Formula  Symmetry  System  Functional  Volume per atom [Å³ per atom]
B₁₀Rh₉Sc₄Y₄  P6/mmm, No. 191  non-spin-polarized  r2SCAN  13.5
Ga4Ge3  P-4m2  -  r2SCAN  20.2
CoGa₂O₅  Pnnm, No. 58  -  r2SCAN+U  12.5
As₄FeOY₄  P2₁/m, No. 11  -  r2SCAN+rVV10  21.9